First-principles data

| formula | symmetry | theory | remark | ΔH_mix relative to RbI (Fm-3m) and RbF (Fm-3m) [meV atom⁻¹] |
|---|---|---|---|---|
| Rb4IF3 | Pm-3m | GGA-PBEsol | doubtful: the cell and its end members may not have kept one structure | 263.7 |
| FIRb2 | P4/mmm | DFT-LDA | doubtful: the cell and its end members may not have kept one structure | 292.2 |